Computed values

According to PBEsol on HSE06 geometries, a complex of a substitutional Si impurity at the Hf site and a substitutional N impurity at the O site (SiHf–NO) in monoclinic HfO<sub>2</sub> in P2<sub>1</sub>/c, no. 14 (charge 0, spin 1/2, on the O site with 4 Hf at a mean 2.20 Å, about C1 symmetry, nucleus: O with 3 Hf at 2.03 to 2.11 Å, 2.62 Å from the atom with the most spin) (remark: this charge is never the stable one) has a ¹⁷O isotropic hyperfine coupling constant of -3.68 MHz, a uniaxial hyperfine constant b of the oxygen-17 nucleus (A∥ = a + 2b) of -2.62 MHz, a ¹⁷O quadrupole coupling constant of -1.19 MHz and a net spin within the atom's Voronoi cell of 0.015 electrons. According to HSE06 hybrid DFT, N at an interstitial site (N<sub>i</sub>) in InGaZnO<sub>4</sub> in P2/m, no. 10 (Ga and Zn ordered in rows, charge +1, spin 1, about Cs symmetry, nucleus: O with 2 Ga at 1.87 to 2.06 Å and 2 Zn at 1.98 to 1.99 Å, 3.57 Å from the atom with the most spin) (remark: this charge is never the stable one) has a ¹⁷O isotropic hyperfine coupling constant of -3.27 MHz, a uniaxial hyperfine constant b of the oxygen-17 nucleus (A∥ = a + 2b) of -1.26 MHz, a ¹⁷O quadrupole coupling constant of -2.56 MHz, an EFG asymmetry (V<sub>xx</sub> − V<sub>yy</sub>)/V<sub>zz</sub> of 0.51, a net spin within the atom's Voronoi cell of 0.015 electrons and a s contribution to the site's PAW-sphere spin magnetisation of 0.001 electrons. At the HSE06 hybrid DFT level, a missing O atom (VO) in wurtzite ZnO (charge +1, spin 1/2, about C3v symmetry, nucleus: O with 4 Zn at 1.97 Å, 4.9 Å from the atom with the most spin, mean of 6 alike) (remark: this charge is never the stable one) shows a ¹⁷O isotropic hyperfine coupling constant of -1.29 MHz, a uniaxial hyperfine constant b of the oxygen-17 nucleus (A∥ = a + 2b) of -0.22 MHz, a ¹⁷O quadrupole coupling constant of 0.03 MHz, a net spin within the atom's Voronoi cell of 0.001 electrons and an integrated p spin density inside the atomic PAW sphere of 0.001 electrons. According to HSE06 hybrid DFT, a substitutional Ge impurity at the Si site (GeSi) in α-quartz SiO<sub>2</sub> in P3<sub>2</sub>21, no. 154 (charge -1, spin 1/2, about C1 symmetry, nucleus: O with 1 Si at 1.58 Å and 1 Ge at 1.81 Å, 1.81 Å from the atom with the most spin) (remark: a lower, rearranged state exists) has a ¹⁷O isotropic hyperfine coupling constant of -59.4 MHz, a uniaxial hyperfine constant b of the oxygen-17 nucleus (A∥ = a + 2b) of -3.32 MHz, a ¹⁷O quadrupole coupling constant of -6.10 MHz, an EFG asymmetry (V<sub>xx</sub> − V<sub>yy</sub>)/V<sub>zz</sub> of 0.30, a net spin within the atom's Voronoi cell of 0.025 electrons and a s contribution to the site's PAW-sphere spin magnetisation of 0.006 electrons.